Simulation summary

crystal, system, theory, remark, result
low quartz (SiO2), "boron–sulfur defect pair (B_Si–S_O), charge -1, atom: B with 3 O at 1.44 Å and 1 S at 2.02 Å, part of the defect", PBEsol ΔSCF on r2SCAN geometries, "such values missed their lab check, which had only other elements", B 1s XPS chemical shift vs. B on the Si site (q = -1) -0.44 eV
diamond cubic Si, "interstitial boron, charge -1, atom: B with 4 Si at 1.94 to 2.10 Å, part of the defect", r2SCAN ΔSCF, "such values missed their lab check, which had only other elements; one k-point can split like atoms by about 0.3 eV", B 1s XPS chemical shift vs. B on the Si site (q = -1) -0.55 eV; initial-state B 1s binding-energy shift with respect to the B_Si defect with charge -1 -0.36 eV; B 1s XPS shift due to final-state effects (referenced to boron substituting for silicon in the -1 charge state) -0.19 eV
zinc blende BN, "carbon–vacancy defect pair (C_N–V_N), charge 0, atom: B with 1 C at 1.51 Å and 2 N at 1.52 Å, 1.5 Å from the defect", r2SCAN ΔSCF, "such values missed their lab check, which had only other elements", B 1s BE shift vs. pristine crystal -1.39 eV; initial-state term of ΔEB(B 1s) (defective minus perfect crystal) -0.72 eV; final-state contribution to the B 1s core-level shift relative to the perfect crystal -0.67 eV